PBEsol run on ThTlTe2Br [P2_1/m], (010) facet, 8.9 Å film finished: ionization potential (IP) = 5.24 eV
r2SCAN+D3(BJ) run on As2S2Se [P2_1/c], ultrathin sheet, 2 layers finished: ionization potential (IP) = 5.80 eV
HISS run on CsK2Br3 [Immm], (010) facet, 6.9 Å film finished: ionization potential (IP) = 7.01 eV
LDA run on MgTlO6I [P312], (11-20) facet, 10.4 Å film finished: ionization potential (IP) = 7.83 eV
r2SCAN+rVV10 run on Rb2KCoH6 [Fm-3m], (110) facet, 11.7 Å film finished: ionization potential (IP) = 2.88 eV
mTASK run on RbIn4I5, (100) film, about 11 Å thick ({310} on the underlying cubic axes), with Li for the outermost In finished: ionization potential (IP) = 4.68 eV
LDA run on Ca2CdI6 [C2/m], ultrathin sheet, 2 layers finished: ionization potential (IP) = 6.78 eV
HSE12s run on Cd6SSe5 [P31m], (10-10) surface, 19.2 Å film finished: ionization potential (IP) = 6.41 eV
HSE06 run on AuSn4Sb3 [Pmn2_1], (010) facet, 8.0 Å film finished: ionization potential (IP) = 4.83 eV
HSE06 run on SiBiTe3, ultrathin sheet finished: ionization potential (IP) = 5.76 eV
r2SCAN+D3(BJ) run on Ta3O7F [Cmmm], (010) facet, 5.3 Å film finished: ionization potential (IP) = 6.15 eV
r2SCAN run on TiSiO4 [P-42_1m], (001) facet, 11.4 Å film finished: ionization potential (IP) = 5.25 eV
r2SCAN run on WN2 [P6_422], (10-11) facet, 11.9 Å film finished: ionization potential (IP) = 4.91 eV
HSE12s+SOC run on ordered SrSe0.8Te0.2 [I4/m], (100) facet, 14.9 Å film finished: ionization potential (IP) = 4.84 eV
HSE06 run on SrCoAsO6 [P312], (11-20) facet, 7.3 Å film finished: ionization potential (IP) = 7.66 eV
r2SCAN+rVV10 run on MgPSe3 [R-3], ultrathin sheet, 1 layer finished: ionization potential (IP) = 6.24 eV